At the r2SCAN+rVV10 level, the (11-20) surface of YAuGe (space group P63mc) (4.4 Å film) (remark: doubtful: it includes the strain energy of another functional's geometry) shows a surface energy γ of 1.50 J m⁻².
According to PBEsol, TiTaSi4(100) (space group C2/m) (6.8 Å film) has a surface energy γ of 1.73 J m⁻².
At the PBE level, the (11-20) surface of RuIrSi4 (space group R-3m) (8.0 Å film) shows a surface energy γ of 1.23 J m⁻².
At the PBE level, the (010) surface of WVO4 (space group Cmmm) (10.3 Å film) shows a surface energy γ of 0.75 J m⁻².
At the MACE-MPA-0 (machine-learned potential) level, NiCuAl(010) (space group Cm) (4.1 Å film) shows a surface energy γ of 1.68 J m⁻².
At the LDA level, fluorite-type CoSi2(111) (18.3 Å film) shows a surface energy γ of 1.80 J m⁻².
According to PET-OMat-S (machine-learned potential), rock-salt GdN(110) (8.7 Å film) has a surface energy γ of 1.76 J m⁻².
At the PBEsol level, chalcopyrite LiInSe2(110) (4.2 Å film) shows a surface energy γ of 0.28 J m⁻².
According to PBEsol, orthorhombic CsPbBr3(010) (space group Pnma) (9.1 Å film) has a surface energy γ of 0.18 J m⁻².
According to MACE-MPA-0 (machine-learned potential), FeCo3(001) (space group C2/c) (6.1 Å film) has a surface energy γ of 2.09 J m⁻².
At the PBE level, PbSiO4(100) (space group Pmn21) (9.0 Å film) (remark: doubtful: it includes the strain energy of another functional's geometry) shows a surface energy γ of -0.31 J m⁻².
At the PBEsol level, TaWC(11-20) (space group P3m1) (7.7 Å film) shows a surface energy γ of 3.84 J m⁻².
At the PET-OMat-S (machine-learned potential) level, CoNiAl2(110) (space group Pmm2) (6.5 Å film) shows a surface energy γ of 1.30 J m⁻².
At the MACE-MPA-0 (machine-learned potential) level, the (100) surface of tetragonal SrHfO3 (space group I4/mcm) (11.6 Å film) shows a surface energy γ of 1.19 J m⁻².
At the MACE-MPA-0 (machine-learned potential) level, B1 ScN(001) (20.3 Å film) shows a surface energy γ of 1.39 J m⁻².
At the PBEsol level, Ga2AlPAs2(010) (space group Imm2) (8.0 Å film) (remark: doubtful: it includes the strain energy of another functional's geometry) shows a surface energy γ of 0.77 J m⁻².